First-principles data

Crystal & Symmetry & System & Functional & Remark & Result \\
\hline
Nb$_{3}$TaC$_{2}$N$_{2}$ & P$\bar{6}$m2 & neutral vacancy on the tantalum sublattice (V$_{Ta}$), supercell size: 32 atoms, reference: pure elements & HSE & doubtful: it includes the strain energy of another functional's geometry & defect formation enthalpy ΔH$_{f}$ 4.82 eV \\
PbLi$_{2}$F$_{6}$ & P$\bar{3}$1m & (11$\bar{2}$0)-oriented surface, 7.6 Å thick film & LDA & doubtful: it includes the strain energy of another functional's geometry & surface energy σ 1.16 J m⁻² \\
Hg$_{2}$Cd$_{6}$PS$_{7}$ & Amm2 & close dopant pair & r2SCAN+D3(BJ)-ATM & doubtful: it includes the strain energy of another functional's geometry & energy of the pair relative to the two isolated defects -0.246 eV \\
γ-MnO2 & C2/m & (001) surface, 10.5 Å film & LDA & not the ground state & E$_{vac}$ − E$_{VBM}$ 6.95 eV \\